{"formula": "CaHf2WO8", "sg": "Cmmm", "xc": "r2SCAN meta-GGA", "conduction-band Fröhlich electron–phonon coupling constant": 2.75, "polaron binding energy E_pol (electron) [meV]": 218, "polaron-renormalized electron effective mass [m0]": 2.0, "hole Fröhlich coupling constant": 4.09, "stabilisation energy of the hole polaron [meV]": 332, "hole-polaron mass m_pol [m0]": 6.9}